Simulation summary

[r2SCAN meta-GGA] Si, complex of C at an interstitial site and F at an interstitial site, q = -1 (remark: such values missed their lab check; one k-point can split like atoms by about 0.3 eV; the frozen core may make Si's shifts 10 to 20% too large): initial-state Si 2p core-level binding energy shift relative to the pristine crystal, averaged over 2 atoms at 3.6 Å from the defect center (higher value of 2 inequivalent site types at that distance) = -0.27 eV, mean initial-state Si 2p binding energy shift of 2 atoms at 3.7 Å from the defect centre, relative to the pristine crystal = -0.27 eV, initial-state Si 2p core-level binding energy shift relative to the pristine crystal for an atom 4.2 Å from the defect center = -0.24 eV, average initial-state Si 2p core-level shift (CLS, binding-energy scale) from pristine bulk for 2 atoms in the shell 4.5 Å from the defect center, lower in value of the shell's 2 environments = -0.43 eV, Si 2p BE shift vs. defect-free bulk in the initial-state approximation (single atom 4.5 Å from the defect centre, higher-valued of 2 environments at this distance) = -0.34 eV